First-principles data

We ran rVV10 on Pt₄FeMn₃ (P4/mmm, #123) (on the lattice of Mn3FeCo4) and found that its total magnetic moment per atom is 1.45 μB/atom.
When Ni₄CoPd (Pmmm, #47) is calculated with r2SCAN, the total magnetic moment per atom is 0.85 μB/atom.
When WVS₂Se₂ (P-3m1, #164) is calculated with HLE17, the total magnetic moment per atom is 0.17 μB/atom.
We ran PBEsol+SOC on MoBaF₆ (R-3, #148) and found that its total magnetic moment per atom is 0.25 μB/atom.
We ran rSCAN on Ir₂FeV (Pmmm, #47) (remark: doubtful) and found that its total magnetic moment per atom is 0.70 μB/atom.
We ran r²SCAN+SOC on CuCo₃CaB (P6/mmm, #191) and found that its total magnetic moment per atom is 0.46 μB/atom.
When MoMnAs (P4/nmm) is calculated with revTPSS (remark: not the ground state), the total magnetic moment per atom is 1.12 μB/atom.
We ran LDA on Fe2Mn3Pt (P-3m1) (-2.4% biaxial strain in the (0001) plane) and found that its total magnetic moment per atom is 1.77 μB/atom.
When MnSe (P-3m1) (+2% biaxial strain in the (0001) plane) is calculated with HSE06, the total magnetic moment per atom is 0.00 μB/atom.
When CrCu5 (Cmmm) is calculated with r²SCAN+rVV10, the total magnetic moment per atom is 0.67 μB/atom.
We ran vdW-DF2 on CrCuSrS₃ (P2₁/m, #11) (spins up-up-down-down) and found that its total magnetic moment per atom is 0.00 μB/atom.
We ran PBEsol+SOC on Pt₂MnSc (P4/mmm, #123) (-2.4% biaxial strain in the (001) plane) and found that its total magnetic moment per atom is 0.95 μB/atom.